At the DFT (r2SCAN) level, Zr2GaC MAX phase shows a ρ of 6.44 g/cm3, an energy relative to competing phases of 38 meV atom⁻¹, a cohesive energy of 6.28 eV atom⁻¹ and a DOS at the Fermi level of 0.30 per eV per atom.

According to DFT (r2SCAN), Ba3 Ge4 Zn2 (P-62m) has a ρ of 5.60 g/cm3, an energy relative to competing phases of -8 meV atom⁻¹, a cohesive energy of 3.35 eV atom⁻¹ and a DOS at the Fermi level of 0.38 per eV per atom.

According to r2SCAN+rVV10, Ag3 P1 S4 (C2) has a ρ of 4.82 g/cm3 and a cohesive energy of 3.41 eV atom⁻¹.

At the DFT (r2SCAN) level, delafossite CuScO2 (R-3m) shows a ρ of 4.59 g/cm3, an energy relative to competing phases of 12 meV atom⁻¹ and a cohesive energy of 5.99 eV atom⁻¹.

According to r2SCAN+U, Co1 O8 Sn1 Ta2 (Immm) has a ρ of 7.93 g/cm3 and an energy relative to competing phases of 31 meV atom⁻¹.

According to DFT (r2SCAN), Bi1 O19 Sb7 (Pc) has a ρ of 7.06 g/cm3, an energy relative to competing phases of 13 meV atom⁻¹ and a cohesive energy of 4.17 eV atom⁻¹.

At the DFT (r2SCAN) level, O7 Sn1 Ti3 (P-1) shows a ρ of 4.68 g/cm3, an energy relative to competing phases of 33 meV atom⁻¹ and a cohesive energy of 6.32 eV atom⁻¹.

At the DFT-PBEsol level, N4 Nb2 Ta1 (P4/mmm) shows a ρ of 9.06 g/cm3 and a DOS at the Fermi level of 0.25 per eV per atom.

At the hybrid DFT (HSE06) level, KTmMo2O8 (Pbcn) shows a ρ of 4.69 g/cm3 and an energy relative to competing phases of 11 meV atom⁻¹.

According to r2SCAN+rVV10, Hg3Cd5As4Br4 (P2/m) has a ρ of 6.40 g/cm3 and a cohesive energy of 2.12 eV atom⁻¹.

According to DFT-PBEsol, Ti9Ge7 (P312) has a ρ of 6.19 g/cm3, an energy relative to competing phases of 137 meV atom⁻¹ and a DOS at the Fermi level of 0.88 per eV per atom.

According to DFT (r2SCAN), Ba16 Ga7 Nb8 O48 Sc1 (Fm-3m) has a ρ of 6.66 g/cm3, an energy relative to competing phases of 1 meV atom⁻¹ and a cohesive energy of 6.06 eV atom⁻¹.

At the r2SCAN+rVV10 level, Sb1 Sn2 Te2 (Pmn2_1) shows a ρ of 6.44 g/cm3, an energy relative to competing phases of 10 meV atom⁻¹ and a cohesive energy of 3.16 eV atom⁻¹.

At the r2SCAN+rVV10 level, Cs9In5As8 (Ccce) shows a ρ of 4.90 g/cm3 and a cohesive energy of 2.63 eV atom⁻¹.

At the DFT (r2SCAN) level, Ba2 O4 Ta1 (I4/mmm) shows a ρ of 7.70 g/cm3, a cohesive energy of 6.39 eV atom⁻¹ and a DOS at the Fermi level of 0.29 per eV per atom.

Experimentally, MgSiO3 (Pbcn) has a density of 3.1 g/cm³ (protoenstatite, theoretical (X-ray) density). At the DFT (r2SCAN) level, protoenstatite (MgSiO3) shows a ρ of 3.10 g/cm3, an energy relative to competing phases of 6 meV atom⁻¹ and a cohesive energy of 6.04 eV atom⁻¹.

At the r2SCAN+rVV10 level, F3 Sn1 (R-3c) shows a ρ of 3.79 g/cm3, an energy relative to competing phases of 194 meV atom⁻¹, a cohesive energy of 3.95 eV atom⁻¹ and a DOS at the Fermi level of 0.17 per eV per atom.

At the DFT-PBEsol level, Dy1 Ir3 Mg2 (P-3m1) shows a ρ of 13.43 g/cm3 and a DOS at the Fermi level of 0.43 per eV per atom.

At the r2SCAN+rVV10 level, Ba3 Cu3 Ge20 (Pm-3n) shows a ρ of 5.80 g/cm3, an energy relative to competing phases of 70 meV atom⁻¹, a cohesive energy of 4.05 eV atom⁻¹ and a DOS at the Fermi level of 0.36 per eV per atom.

At the r2SCAN+U level, Ni2 O6 Pd1 Pt1 (R3) shows a ρ of 8.18 g/cm3 and an energy relative to competing phases of 2 meV atom⁻¹.

At the DFT (r2SCAN) level, Ba3Fe4O12 (Im-3m) shows a ρ of 5.93 g/cm3, an energy relative to competing phases of 205 meV atom⁻¹, a cohesive energy of 4.91 eV atom⁻¹ and a DOS at the Fermi level of 0.32 per eV per atom.

According to DFT (r2SCAN), Lu3 Se2 Si1 (Immm) has a ρ of 8.62 g/cm3, an energy relative to competing phases of -31 meV atom⁻¹, a cohesive energy of 5.37 eV atom⁻¹ and a DOS at the Fermi level of 0.26 per eV per atom.

At the r2SCAN+rVV10 level, Ca2 Cu1 I6 O1 (C2/m) (spin-paired calculation) shows a ρ of 4.58 g/cm3 and a cohesive energy of 3.14 eV atom⁻¹.

At the r2SCAN+rVV10 level, MgCd2Sb2 (I41/acd) shows a ρ of 5.50 g/cm3, an energy relative to competing phases of 15 meV atom⁻¹ and a cohesive energy of 2.21 eV atom⁻¹.